DFT results

alpha-MoO3, Al substitutional on Mo by DD-RSH-CAM (remark: this charge state isn't settled) -> shortest Al–O separation, defect charge +1 1.73 Å, distance of the Al atom from the lattice site, charge +1 0.86 Å, shortest Al–O separation, defect charge 0 1.81 Å, distance of the Al atom from the lattice site, charge 0 0.59 Å, shortest Al–O separation, defect charge -2 1.76 Å, distance of the Al atom from the lattice site, charge -2 0.18 Å